Simulation summary

PET-OMAD-S (machine-learned potential) run on tungsten(IV) telluride, 2D sheet, biaxial strain ε_∥ = +3% finished: lowest ω_opt(Γ) (< 0 if imaginary) = 118.0 cm^-1